Calculated properties

formula	symmetry	system	method	remark	result
bare monoclinic ZrO2(-111)	-	C atom (in C4H9S; bonded to 2 H and 2 C; 2.5 Å above the adsorbate-free surface's top heavy atom) of reacted BuSH (split into C4H9S (on Zr) and H (on O)), coverage 0.75 per nm²	HSE06 ΔSCF on r2SCAN+rVV10 geometries	not checked against measurements; other products may be lower	core-level C 1s binding-energy shift (relative to C bonded to 2 H and 2 C in gaseous BuSH, 1.52 and 1.53 Å from its heavy neighbours) -0.79 eV
sapphire (alumina)	-	chlorine substituting for oxygen next to carbon substituting for oxygen, charge 0, spin 1/2, about C1 symmetry, nucleus: Al with 5 O at 1.78 to 2.03 Å and 1 Cl at 2.28 Å, 4.86 Å from the atom with the most spin	r2SCAN on HSE06 geometries	the isotropic part lacks core polarization	²⁷Al isotropic hyperfine coupling constant 22.1 MHz; ²⁷Al anisotropic hyperfine constant b (A∥ = a + 2b) 2.22 MHz
MgZnO2	Pmc21	Pt on Mg's site, an ordered alloy	G₀W₀@r2SCAN + r2SCAN relaxation energies	spin-orbit coupling matters here, and is left out; less sure for a partly filled d or f shell; a charge may not be stable; the host's gap may be too narrow; a doubtful quasiparticle; not converged with the cell's size; not checked against measurements	(-/2-) charge transition level above the VBM 4.04 eV
a-Ga-Zn-O (cation ratio Ga:Zn = 1:2)	-	O atom (bonded to 1 Ga and 2 Zn; 3.28 Å from the defect) at an O vacancy holding one H (charge -1; as H on metal; the missing O was bonded to 3 Ga; nearest metals Ga at 1.5 Å, Ga at 1.9 Å, Ga at 2.0 Å, Zn at 2.5 Å and Zn at 3.4 Å)	r²SCAN	not checked against measurements; a learned potential made the glass; it may ionize in a larger cell; metals trap two of the electrons, and in HSE06 such forms are almost never as stable as charge +1; without the cell's charged background, about 0.2 eV higher per unit of positive charge; with the core hole its sign may differ	initial-state chemical shift of the O 1s binding energy from its mean in the defect-free film -0.18 eV; initial-state chemical shift of the O 1s XPS binding energy from the same atom's defect-free value -0.13 eV
a-In-Ga-O (cation ratio In:Ga = 1:1)	-	In atom (bonded to 6 O; 2.91 Å from the defect) at interstitial H (charge +1; as a hydroxyl; nearest metals Ga at 2.5 Å, In at 2.6 Å, In at 2.9 Å, Ga at 3.1 Å and Ga at 3.2 Å)	r²SCAN	not checked against measurements; a learned potential made the glass; without the cell's charged background, about 0.2 eV higher per unit of positive charge; with the core hole its sign may differ	initial-state chemical shift of the In 1s binding energy from its mean in the defect-free film 0.06 eV; initial-state chemical shift of the In 1s XPS binding energy from the same atom's defect-free value 0.37 eV
Ti5Si3	P63/mcm	B trapped at a vacancy of Ti, the lowest of the inequivalent Ti sites, B next to 1 Si and 8 Ti, one Si atom moved from its own site to a site of Ti, including the vacancy's formation, B taken from α-rhombohedral B, removed Ti referred to the pure element	r²SCAN	not checked against measurements; a site further from the vacancy may bind it more	energy of solution ΔE_sol (ZPE not included) 2.89 eV
Ag_5 supported on the 0.5 ML (2×1) phase of O chemisorbed in the threefold hollows of Mo(110)	-	most stable three-dimensional or standing geometry	r2SCAN+rVV10	-	d_min(Ag-Ag) in the cluster 2.65 angstrom; shortest distance to a surface O atom 2.34 angstrom; sum of the Bader charges of the cluster atoms 0.12 e; cluster-projected net spin moment, Hirshfeld scheme 0.0 μ_B; E_adh, frozen free-cluster reference (positive = bound) 5.55 eV
amorphous HfO2 and amorphous SiO2 between TiN(001) electrodes with 1.7 more O per nm²	-	O atom (bonded to 3 Hf at 1.95 to 2.21 Å; 3.3 Å from the defect's centre; 4.3 Å into the amorphous HfO2 from the electrode's outer plane) at Cl on O's site (2.4 Å into the amorphous HfO2 from the electrode's outer plane) in a stack	r2SCAN ΔSCF	atoms' shifts narrowly missed their lab check; one small model of the interface; the stack has a lower, rebuilt form; includes a wider rearrangement of the stack	O 1s binding energy shift with respect to the same atom without the defect 0.69 eV
Cu diffusion along the Σ7 (321)[-111] symmetric tilt grain boundary in fcc Ir	-	-	r²SCAN	this method missed its lab check	relative energy of substitutional Cu, referenced to the most stable Cu state there 0.00 eV; substitutional copper–iridium vacancy pair energy relative to the most stable copper state there 1.32 eV; relative energy of the Cu interstitial or interstitialcy, referenced to the most stable Cu state there 0.96 eV
TiN(111), with a full layer of O in the places of the next N, and H on one O in three	-	band of the antisymmetric Ti-O stretch of OH bonded to three Ti (8 modes per cell), 0.9 nm² cell	rev-vdW-DF2	an idealized termination	average length of the stretching bonds 2.133 angstrom
monoclinic HfO2	P21/c	Ba on Hf's site next to W on Hf's site, charge -1, spin 1/2, about C1 symmetry, nucleus: O with 1 W at 2.11 Å and 3 Hf at 2.20 to 2.30 Å, 2.11 Å from the atom with the most spin	HSE	-	¹⁷O principal hyperfine coupling constant (smallest in magnitude) 1.20 MHz; ¹⁷O principal hyperfine coupling constant (middle by magnitude) 3.08 MHz; principal component of A(¹⁷O) with the largest absolute value -15.5 MHz; core-polarization contribution to the ¹⁷O isotropic hyperfine coupling constant 2.97 MHz
amorphous HfO2 on amorphous SiO2	-	O atom (bonded to 3 Hf at 1.97 to 2.09 Å; 3.8 Å from the defect's centre; 3.2 Å into the amorphous HfO2 from the other interface) at an O vacancy (charge +1; spin moment 1 μB; 5.5 Å into the amorphous HfO2 from the interface) in a stack	r2SCAN ΔSCF on HSE06 geometries	atoms' shifts narrowly missed their lab check; one small model of the interface; the mean of any spin-split line	O 1s binding energy shift with respect to the same atom without the defect 0.26 eV
interstitial H near the interface of amorphous Al2O3 on SnO(001)	-	0.0 Å into the SnO from interface 1, bonded to 1 O at charge +1, bonded to 1 Sn at charge -1	HSE06+D3(BJ)	one site in one model; shallow levels aren't counted; its depth differs with its charge	stable charge state for EF from EV to EC in SnO 1 e
CF3/Rh(100)	-	-	r2SCAN+rVV10//rev-vdW-DF2	the same calculation in rev-vdW-DF2 missed its lab check	energy of formation from HF(g), CH4(g) and H2(g) 1.97 eV
the gas-phase dissociative electron attachment e⁻ + CrO2(NEtMe)2 → CrO2(NEtMe)⁻ + NEtMe	-	-	B2GP-PLYP-D3(BJ)//ωB97X-D3(BJ)	not checked against measurements; the double hybrid and the other functionals disagree	reaction threshold energy from thermochemistry at 0 K 2.18 eV
Gd/F co-doped o-HfO2 (nonpolar Pbcn, Gd on 6.25% of cation sites, F on 3.12% of anion sites)	-	σ = 0, single SQS configuration, Hf30Gd2O62F2	GGA-PBEsol	not checked against measurements	shortest axis of the pseudocubic unit cell 4.948 angstrom; intermediate pseudocubic lattice constant 5.214 angstrom; longest edge of the pseudocubic cell 5.703 angstrom